When CdTiSeO6 in P312 (in the unit cell of CdTiTeO6) is calculated with PBEsol (remark: without LO-TO splitting), the maximum zone-center phonon frequency (no LO-TO splitting) is 640 cm^-1.
When Ta5Ru in C2/m is calculated with PBEsol (remark: without LO-TO splitting), the maximum zone-center phonon frequency (no LO-TO splitting) is 205 cm^-1.
We ran optB88-vdW on TiPtTe4 in P-3m1 (remark: without LO-TO splitting) and found that its maximum zone-center phonon frequency (no LO-TO splitting) is 242 cm^-1.
When Ta2Cu in I4/mmm (in the unit cell of Ta2Pt) is calculated with N12 (remark: without LO-TO splitting), the maximum zone-center phonon frequency (no LO-TO splitting) is 171 cm^-1.
We ran r²SCAN+D3(BJ) on SiCl3 in R-3 (pressurized to 4 GPa) (remark: without LO-TO splitting) and found that its maximum zone-center phonon frequency (no LO-TO splitting) is 648 cm^-1.
When Rb3AuI2 in Immm is calculated with PET-OMAD-S (machine-learned potential) (remark: without LO-TO splitting), the maximum zone-center phonon frequency (no LO-TO splitting) is 82 cm^-1.
We ran r²SCAN+D3(BJ) on ZrSn2S4Se2 in Cm (remark: without LO-TO splitting) and found that its maximum zone-center phonon frequency (no LO-TO splitting) is 329 cm^-1.
When Hf2Ti2O in P4/mmm (in the unit cell of Hf2Zr2O) is calculated with HSE06 (remark: without LO-TO splitting), the maximum zone-center phonon frequency (no LO-TO splitting) is 400 cm^-1.